Computed values

According to r²SCAN+SOC, the (110) surface plane of La3AuS6 (P-1, No. 2) (slab thickness = 14.2 Å) (remark: doubtful: it includes the strain energy of another functional's geometry) has a specific surface energy of 0.58 J m⁻².
At the HSE06 hybrid DFT level, the (100) surface plane of NbMo4 (I4/m, No. 87) (slab thickness = 7.1 Å) (remark: doubtful: it includes the strain energy of another functional's geometry) shows a specific surface energy of 3.47 J m⁻².
According to PET-OMat-S (machine-learned potential), the (10-10) surface plane of Mn3Ni (P63/mmc, No. 194) (slab thickness = 4.3 Å) has a specific surface energy of 2.53 J m⁻².
According to HSE06 hybrid DFT, the (0001) surface plane of RuCu2Al6 (P-3m1, No. 164) (slab thickness = 10.2 Å) (remark: doubtful: it includes the strain energy of another functional's geometry) has a specific surface energy of 1.38 J m⁻².